Simulation summary

At the DFT-PBEsol level, InGaAsSb (No. 8) shows a lattice constant a of 15.99 Å, a b-axis lattice constant of 4.295 Å, a c of 7.461 Å, a density ρ of 5.575 g/cc, a mean nearest-neighbour distance of 2.561 Å and a β (conventional cell) of 117.5 °.
At the rev-vdW-DF2 level, an isolated sheet of WSTe (No. 164) (number of layers: 2) shows an IP of 5.88 eV.
Experiment gives undoped MgCl2 (R-3m) a band gap of 9.2 eV. According to PW91, a neutral Mg vacancy (V_{Mg}) in anhydrous magnesium chloride (No. 136) (24-atom supercell at -1% (001) epitaxial strain) (remark: doubtful: the moment doesn't fit the electron count, so bands are partly filled on this k-mesh) has a calculated widest gap in the density of states around EF of 4.667 eV and a calculated HOMO-LUMO gap of 0.000 eV.
At the DFT-r2SCAN level, MgIn3 (No. 166) shows a V/N of 24.3 A^3/atom.
At the SCAN level, the (101) face of yttrium oxide chloride (No. 129) (6.6 Å thick layer) (remark: doubtful: it includes the strain energy of another functional's geometry) shows a surface energy γ of 0.81 J m-2.
According to DFT-PBEsol, Fe2CoNiB2 (No. 42) has a lattice constant a of 4.148 Å, a b-axis lattice constant of 6.930 Å, a c of 7.131 Å, a density ρ of 8.130 g/cc, a mean nearest-neighbour distance of 2.108 Å and a shortest nearest-neighbor distance of 2.074 Å.
At the DFT-PBEsol level, Hf3ZrNb4N8 (No. 187) shows a mean density of states in a window of roughly ±0.4 eV centred on EF of 0.356 states/eV per atom and an energy of mixing ΔE_mix (reference states: HfNbN2 and ZrNbN2, both in space group P-6m2) of 0.093 meV/atom.
At the r²SCAN+rVV10 level, a neutral native Mo interstitial (Mo_{i}) in Mo2S3Te (No. 156) (24 atoms per supercell, pure elements as reference) (remark: doubtful: the cells may differ in a second way, such as a distortion that only some of them made, so their differences needn't come from the stated change) shows a ΔEf of 2.98 eV.
According to DFT-PBEsol, a substitutional Li impurity at the Pd site (Li_{Pd}) (next to 4 Mn, 4 Ni and 4 Pd) in MnFePd3Ni3 (No. 47) (16.7% Li-doped) has a mean density of states in a window of roughly ±0.4 eV centred on EF of 0.702 states/eV per atom, a spin polarization near the Fermi level of -26.94 %, a net spin magnetic moment per cell of 18.4 Bohr magnetons and a largest atomic spin magnetic moment of 3.609 Bohr magnetons.
At the revPBE level, Mo5Ge3 (No. 140) shows a mean density of states in a window of roughly ±0.4 eV centred on EF of 0.690 states/eV per atom.
At the DFT-PBE level, the (110) face of L10 MnGa (7.6 Å thick layer) shows a mean density of states in a window of roughly ±0.2 eV centred on EF of 0.756 states/eV per atom, a spin polarization near the Fermi level of 7.51 % and a largest atomic spin magnetic moment of 2.932 Bohr magnetons.
At the DFT-PBE level, a neutral Te-on-Se antisite (next to 4 Be) in Be2Zn3Se2Te3 (Cm) (30-atom cell, from the pure elements) shows a ΔEf of 0.43 eV.